Simulation summary

crystal; symmetry; case; method; remark; result; experimental value
AuGaLi(110) slab; F4̄3m; 14.9 Å thick; RPBE+D3; -; E_vac − EF 3.2 eV; -
InMg₂Sn; Cmmm; lead-for-magnesium substitution, Pb doping level: 6.25%; PBE+D3(BJ); doubtful: the k-mesh, or the interpolation on it, may be too coarse; average DOS within approximately ±0.4 eV of the Fermi level 0.409 states/eV per atom; -
SnSSe; P63mc; sheet, 1 layer; r2SCAN+D3(BJ); doubtful; electron affinity 5.3 eV; -
NbReSi₄(100) slab; C2/m; 4.0 Å thick; DFT (PBE); -; "nearest-neighbor distance averaged over all atoms 2.556 Å; distance between the top and bottom atomic planes of the slab 2.525 Å; smallest interatomic separation 2.524 Å"; -
ordered Ge₀.₇₅Si₀.₂₅; P3m1; neutral vacancy on the germanium sublattice (site 8 of 9), 48-atom simulation cell; DFT (PBEsol); -; "average outward relaxation of the first-neighbor shell around the defect -0.350 Å; displacement d_max of the most displaced host atom 0.399 Å"; -
Cr2CoAl; F-43m; -; MACE-MPA-0 (machine-learned potential); -; "Voigt–Reuss–Hill shear modulus 82.61 GPa; VRH-averaged elastic modulus E 207.7 GPa; single-crystal elastic constant C11 226.9 GPa; single-crystal elastic constant C12 99.96 GPa; single-crystal elastic constant C44 98.58 GPa; Hill-averaged Poisson ratio 0.257"; -
InAl2N3; P3m1; neutral O interstitial, 36-atom cell; DFT (PBEsol); -; displacement d_max of the most displaced host atom 0.670 Å; -
simple cubic germanium(111) slab; -; 7.7 Å thick; r2SCAN meta-GGA; -; E_vac − EF 4.8 eV; Ge (Fd-3m): work function = 4.8 eV (single crystal, (111) face, 300 K, cleaved surface, photoelectric)
WMoS3Te; Imm2; neutral Mo vacancy (site 1 of 2), 24-atom cell; PBE+D3(BJ); -; "average outward relaxation of the first-neighbor shell around the defect 0.016 Å; displacement d_max of the most displaced host atom 0.091 Å"; -
alpha-alane(112̄0) slab; -; 8.8 Å thick; DFT (PBEsol); -; "distance between the top and bottom atomic planes of the slab 8.704 Å; smallest interatomic separation 1.603 Å"; -
In5P3As2; I-4m2; (100) surface, 6.3 Å film; DFT (PBEsol); -; electron affinity 4.6 eV; -
epsilon-Ti2N; P42/mnm; (001) surface, 9.1 Å film; DFT (PBEsol); -; E_vac − EF 2.6 eV; -
Al3P2As; P3m1; (11-20) surface, 9.8 Å film; r2SCAN meta-GGA; -; electron affinity 4.6 eV; -
ScTaInC; P-6m2; -; PET-OMAD-S (machine-learned potential); -; "single-crystal elastic constant C44 65.55 GPa; Hill-averaged Poisson ratio 0.247"; -
EuTe (europium(II) telluride); I4/mmm; at a (001) biaxial strain of -2%; DFT (PBE); -; highest spin magnetic moment among all atomic sites 6.605 μ_B; unstrained EuTe (NaCl type, Fm-3m): ordered moment = 6.94 μB (for Eu, extrapolated to 0 K)
C₂MoSi; P6₃mc; gallium-for-silicon substitution, 1/8 substitution; DFT (PBE); -; substitutional energy 1.1 eV; -